Computed values

Task: estimate the DFT (r2SCAN) result for In<sub>3</sub>AlGa<sub>4</sub>As<sub>8</sub> [Pm] (remark: doubtful: it includes the strain energy of another functional's geometry).
Answer: energy of mixing from In3Ga5As8 and In3Al5As8 in the Amm2 structure 0.585 meV/atom

Task: estimate the DFT (r2SCAN) result for In<sub>3</sub>Al<sub>4</sub>GaAs<sub>8</sub> [Amm2] (remark: doubtful: it includes the strain energy of another functional's geometry).
Answer: energy of mixing from In3Ga5As8 and In3Al5As8 in the Amm2 structure -0.175 meV/atom